Computed values

PBEsol on rescaled r²SCAN geometries gives a freestanding 1.84 nm thick membrane with (111) surface orientation, made of cobalt disilicide (Fm-3m, No. 225) (18-atomic-layer slab, both surfaces Si-terminated, unrelaxed spacing of 0.77 Å to the subsurface Co layer, T = 300 K, transport along [10-1]) (remark: not checked against measurements) a Sharvin conductance per unit width of 19.3 G₀/nm, a Sharvin conductance per unit cross section G_Sh/A of 0.812 ×10¹⁵ S/m², a per-area ballistic conductance ratio (G/A)/(G/A)_bulk of 1.01 and a conductivity relative to bulk at the same constant relaxation time of 0.752.
PBEsol on rescaled r²SCAN geometries predicts that a free-standing 1.24 nm thick (111) film of NiSi2 (Fm-3m) (12 atomic layers, both faces Si-terminated and cut 0.78 Å above the next Ni layer, with 8 Cl atoms/nm² adsorbed in an ordered layer on the top face, 300 K, current along [10-1]) (remark: not checked against measurements) has a Sharvin conductance per unit width of 7.11 G₀/nm, a Sharvin conductance per unit cross section G_Sh/A of 0.442 ×10¹⁵ S/m², a per-area ballistic conductance ratio (G/A)/(G/A)_bulk of 0.757, a conductivity relative to bulk at the same constant relaxation time of 0.670 and a ballistic conductance relative to the clean film along the same crystal direction of 0.847.
PBEsol + non-self-consistent spin-orbit coupling on rescaled r²SCAN geometries gives a freestanding 1.83 nm thick membrane with (100) surface orientation, made of zirconium nitride (Fm-3m, No. 225) (8 monolayers, 300 K, transport along [001]) (remark: not checked against measurements) a Sharvin conductance per unit width of 22.2 G₀/nm, a Sharvin conductance per unit cross section G_Sh/A of 0.945 ×10¹⁵ S/m², a per-area ballistic conductance ratio (G/A)/(G/A)_bulk of 0.898 and a conductivity relative to bulk at the same constant relaxation time of 0.820.
r2SCAN meta-GGA predicts that a freestanding 0.95 nm thick membrane with (111) surface orientation, made of silver (Fm-3m, No. 225) (4 monolayers, 300 K, transport along [10-1]) (remark: not checked against measurements) has a ballistic conductance per unit width at E − E_F = -0.2 eV of 11.1 G₀/nm, a ballistic conductance per unit width at E − E_F = -0.1 eV of 11.3 G₀/nm, a ballistic conductance per unit width at E − E_F = +0.1 eV of 11.6 G₀/nm and a ballistic conductance per unit width at E − E_F = +0.2 eV of 11.6 G₀/nm.
r²SCAN on rescaled PBEsol geometries gives a freestanding 0.64 nm thick membrane with (10-10) surface orientation, made of cobalt (P63/mmc, No. 194) (conduction along [0001] at 300 K, 6 layers of atoms, each face ending in Co and cut 0.71 Å above the layer beneath) (remark: not checked against measurements) a ballistic conductance per unit width at E − E_F = -0.2 eV of 8.24 G₀/nm, a ballistic conductance per unit width at E − E_F = -0.1 eV of 7.21 G₀/nm, a ballistic conductance per unit width at E − E_F = +0.1 eV of 7.33 G₀/nm and a ballistic conductance per unit width at E − E_F = +0.2 eV of 8.18 G₀/nm.
PBEsol on rescaled r²SCAN geometries gives a freestanding 0.77 nm thick membrane with (111) surface orientation, made of rhodium aluminide (Pm-3m, No. 221) (9 atomic planes, both outermost planes Al, [1-21] transport at 300 K) (remark: not checked against measurements) a ballistic conductance per unit width at E − E_F = -0.2 eV of 6.17 G₀/nm, a ballistic conductance per unit width at E − E_F = -0.1 eV of 5.78 G₀/nm, a ballistic conductance per unit width at E − E_F = +0.1 eV of 5.84 G₀/nm and a ballistic conductance per unit width at E − E_F = +0.2 eV of 6.28 G₀/nm.
r2SCAN meta-GGA gives a free-standing 1.02 nm thick (100) film of Al3Sc (Pm-3m) (5 atomic layers, both faces Al-terminated, with 6 Cl atoms/nm² adsorbed in an ordered layer on the top face, 300 K, current along [010]) (remark: not checked against measurements) a Sharvin conductance per unit width of 5.38 G₀/nm, a Sharvin conductance per unit cross section G_Sh/A of 0.408 ×10¹⁵ S/m², a per-area ballistic conductance ratio (G/A)/(G/A)_bulk of 0.702, a conductivity relative to bulk at the same constant relaxation time of 0.581 and a ballistic conductance relative to the clean film along the same crystal direction of 0.764.
r2SCAN meta-GGA predicts that a freestanding 3.92 nm thick membrane with (111) surface orientation, made of copper (Fm-3m, No. 225) (19 monolayers, 300 K, transport along [1-21]) (remark: not checked against measurements) has a Sharvin conductance per unit width of 54.8 G₀/nm, a Sharvin conductance per unit cross section G_Sh/A of 1.08 ×10¹⁵ S/m², a per-area ballistic conductance ratio (G/A)/(G/A)_bulk of 0.959 and a conductivity relative to bulk at the same constant relaxation time of 0.931.
r2SCAN meta-GGA predicts that a freestanding 1.06 nm thick membrane with (100) surface orientation, made of titanium nitride (Fm-3m, No. 225) (5 monolayers, 300 K, transport along [001]) (remark: not checked against measurements) has a Sharvin conductance per unit width of 16.1 G₀/nm, a Sharvin conductance per unit cross section G_Sh/A of 1.18 ×10¹⁵ S/m², a per-area ballistic conductance ratio (G/A)/(G/A)_bulk of 1.05 and a conductivity relative to bulk at the same constant relaxation time of 0.958.
RPBE on rescaled PBEsol geometries predicts that a freestanding 0.69 nm thick membrane with (110) surface orientation, made of platinum (Fm-3m, No. 225) (5 monolayers, 300 K, transport along [1-10]) (remark: not checked against measurements) has a Sharvin conductance per unit width of 17.1 G₀/nm, a Sharvin conductance per unit cross section G_Sh/A of 1.88 ×10¹⁵ S/m², a per-area ballistic conductance ratio (G/A)/(G/A)_bulk of 0.933 and a conductivity relative to bulk at the same constant relaxation time of 0.808.
RPBE on rescaled r²SCAN geometries gives a free-standing 0.67 nm thick (110) film of Mo (Im-3m) (3 atomic layers, with 7.1 Cl atoms/nm² adsorbed in an ordered layer on the top face, 300 K, current along [1-1-1]) (remark: not checked against measurements; the adsorbed atoms are so close that they probably repel and overlap) a Sharvin conductance per unit width of 9.68 G₀/nm, a Sharvin conductance per unit cross section G_Sh/A of 1.11 ×10¹⁵ S/m², a per-area ballistic conductance ratio (G/A)/(G/A)_bulk of 0.912, a conductivity relative to bulk at the same constant relaxation time of 0.522 and a ballistic conductance relative to the clean film along the same crystal direction of 0.708.
RPBE on rescaled r²SCAN geometries gives a freestanding 1.41 nm thick membrane with (110) surface orientation, made of copper dialuminide (I4/mcm, No. 140) (13-layer slab, Al-terminated on both sides, outermost Al–Al interlayer spacing 1.35 Å before relaxation, transport along [001] at 300 K) (remark: not checked against measurements) a Sharvin conductance per unit width of 13.6 G₀/nm, a Sharvin conductance per unit cross section G_Sh/A of 0.733 ×10¹⁵ S/m², a per-area ballistic conductance ratio (G/A)/(G/A)_bulk of 0.649 and a conductivity relative to bulk at the same constant relaxation time of 0.487.
RPBE on rescaled r²SCAN geometries predicts that a freestanding 0.74 nm thick membrane with (111) surface orientation, made of nickel monoaluminide (Pm-3m, No. 221) (9 atomic layers, Al-terminated on both sides, ordered Cl adlayer of 7.1 atoms/nm² on the top surface, T = 300 K, transport along [1-21]) (remark: not checked against measurements) has a ballistic conductance per unit width at E − E_F = -0.2 eV of 7.29 G₀/nm, a ballistic conductance per unit width at E − E_F = -0.1 eV of 8.12 G₀/nm, a ballistic conductance per unit width at E − E_F = +0.1 eV of 10.2 G₀/nm and a ballistic conductance per unit width at E − E_F = +0.2 eV of 10.3 G₀/nm.
r2SCAN meta-GGA predicts that a freestanding 0.42 nm thick membrane with (0001) surface orientation, made of vanadium disilicide (P6222, No. 180) (2 monolayers, 300 K, transport along [11-20]) (remark: not checked against measurements; magnetic here, unlike the bulk, perhaps spuriously) has a ballistic conductance per unit width at E − E_F = -0.2 eV of 0.949 G₀/nm, a ballistic conductance per unit width at E − E_F = -0.1 eV of 1.01 G₀/nm, a ballistic conductance per unit width at E − E_F = +0.1 eV of 1.57 G₀/nm and a ballistic conductance per unit width at E − E_F = +0.2 eV of 2.37 G₀/nm.
r2SCAN meta-GGA gives a freestanding 1.1 nm thick membrane with (111) surface orientation, made of rhodium (Fm-3m, No. 225) (5 layers of atoms, upper face decorated with ordered fluorine adatoms (8 nm⁻²), J ∥ [1-21], T = 300 K) (remark: not checked against measurements) a ballistic conductance per unit width at E − E_F = -0.2 eV of 23.6 G₀/nm, a ballistic conductance per unit width at E − E_F = -0.1 eV of 22.7 G₀/nm, a ballistic conductance per unit width at E − E_F = +0.1 eV of 21.7 G₀/nm and a ballistic conductance per unit width at E − E_F = +0.2 eV of 21.6 G₀/nm.
r2SCAN meta-GGA gives a freestanding 0.45 nm thick membrane with (100) surface orientation, made of IrAl (Pm-3m, No. 221) (3 atomic planes, both outermost planes Al, [010] transport at 300 K) (remark: not checked against measurements) a Sharvin conductance per unit width of 6.01 G₀/nm, a Sharvin conductance per unit cross section G_Sh/A of 1.04 ×10¹⁵ S/m², a per-area ballistic conductance ratio (G/A)/(G/A)_bulk of 3.21 and a conductivity relative to bulk at the same constant relaxation time of 2.13.
r2SCAN meta-GGA predicts that a freestanding 0.77 nm thick membrane with (100) surface orientation, made of iridium (Fm-3m, No. 225) (4 layers of atoms, upper face decorated with ordered nitrogen adatoms (6.7 nm⁻²), J ∥ [001], T = 300 K) (remark: not checked against measurements) has a ballistic conductance per unit width at E − E_F = -0.2 eV of 14.8 G₀/nm, a ballistic conductance per unit width at E − E_F = -0.1 eV of 14.5 G₀/nm, a ballistic conductance per unit width at E − E_F = +0.1 eV of 13.3 G₀/nm and a ballistic conductance per unit width at E − E_F = +0.2 eV of 14.7 G₀/nm.
PBEsol + non-self-consistent spin-orbit coupling on rescaled r²SCAN geometries predicts that a freestanding 1.75 nm thick membrane with (0001) surface orientation, made of molybdenum phosphide (P-6m2, No. 187) (11 atomic planes, both outermost planes Mo, [1-100] transport at 300 K) (remark: not checked against measurements) has a ballistic conductance per unit width at E − E_F = -0.2 eV of 15.4 G₀/nm, a ballistic conductance per unit width at E − E_F = -0.1 eV of 14.4 G₀/nm, a ballistic conductance per unit width at E − E_F = +0.1 eV of 12.9 G₀/nm and a ballistic conductance per unit width at E − E_F = +0.2 eV of 13.1 G₀/nm.
PBEsol on rescaled r²SCAN geometries predicts that a free-standing 0.45 nm thick (100) film of RuAl (Pm-3m) (3 atomic layers, both faces Al-terminated, 300 K, current along [011]) (remark: not checked against measurements) has a Sharvin conductance per unit width of 3.39 G₀/nm, a Sharvin conductance per unit cross section G_Sh/A of 0.589 ×10¹⁵ S/m², a per-area ballistic conductance ratio (G/A)/(G/A)_bulk of 0.430, a conductivity relative to bulk at the same constant relaxation time of 0.348 and a majority-spin fraction of the ballistic conductance of 67 %.
RPBE on rescaled r²SCAN geometries gives a freestanding 0.69 nm thick membrane with (111) surface orientation, made of aluminum (Fm-3m, No. 225) (3 layers of atoms, upper face decorated with ordered nitrogen adatoms (7.3 nm⁻²), J ∥ [10-1], T = 300 K) (remark: not checked against measurements) a Sharvin conductance per unit width of 7.41 G₀/nm, a Sharvin conductance per unit cross section G_Sh/A of 0.816 ×10¹⁵ S/m², a per-area ballistic conductance ratio (G/A)/(G/A)_bulk of 0.566, a conductivity relative to bulk at the same constant relaxation time of 0.348 and a ballistic conductance relative to the clean film along the same crystal direction of 0.692.
PBEsol + non-self-consistent spin-orbit coupling on rescaled r²SCAN geometries predicts that a freestanding 1.09 nm thick membrane with (112) surface orientation, made of niobium phosphide (I41md, No. 109) (10 atomic layers thick, inequivalent surfaces, Nb termination on top, current in the [1-10] direction at 300 K) (remark: not checked against measurements; functionals differ widely on its moments) has a Sharvin conductance per unit width of 3.68 G₀/nm, a Sharvin conductance per unit cross section G_Sh/A of 0.263 ×10¹⁵ S/m², a per-area ballistic conductance ratio (G/A)/(G/A)_bulk of 4.08 and a conductivity relative to bulk at the same constant relaxation time of 2.07.
r2SCAN meta-GGA predicts that a freestanding 1.78 nm thick membrane with (101) surface orientation, made of molybdenum disilicide (I4/mmm, No. 139) (18-atomic-layer slab, both surfaces Si-terminated, unrelaxed spacing of 0.99 Å to the subsurface Mo layer, T = 300 K, transport along [1-1-1]) (remark: not checked against measurements) has a ballistic conductance per unit width at E − E_F = -0.2 eV of 7.49 G₀/nm, a ballistic conductance per unit width at E − E_F = -0.1 eV of 6.75 G₀/nm, a ballistic conductance per unit width at E − E_F = +0.1 eV of 6.71 G₀/nm and a ballistic conductance per unit width at E − E_F = +0.2 eV of 5.74 G₀/nm.
r2SCAN meta-GGA predicts that a free-standing 0.44 nm thick (100) film of Ru2Si (Pnma) (10 atomic layers, both faces Ru-terminated and cut 0.18 Å above the next Si layer, 300 K, current along [001]) (remark: not checked against measurements; magnetic here, unlike the bulk, perhaps spuriously; functionals differ widely on its moments; a lower magnetic state may have been missed) has a Sharvin conductance per unit width of 2.68 G₀/nm, a Sharvin conductance per unit cross section G_Sh/A of 0.472 ×10¹⁵ S/m², a per-area ballistic conductance ratio (G/A)/(G/A)_bulk of 0.872, a conductivity relative to bulk at the same constant relaxation time of 0.655 and a majority-spin fraction of the ballistic conductance of 30 %.
RPBE on rescaled r²SCAN geometries gives a freestanding 0.64 nm thick membrane with (0001) surface orientation, made of ruthenium (P63/mmc, No. 194) (3 layers of atoms, upper face decorated with ordered oxygen adatoms (7.9 nm⁻²), J ∥ [1-100], T = 300 K) (remark: not checked against measurements) a Sharvin conductance per unit width of 11.0 G₀/nm, a Sharvin conductance per unit cross section G_Sh/A of 1.32 ×10¹⁵ S/m², a per-area ballistic conductance ratio (G/A)/(G/A)_bulk of 0.952, a conductivity relative to bulk at the same constant relaxation time of 0.604 and a ballistic conductance relative to the clean film along the same crystal direction of 0.839.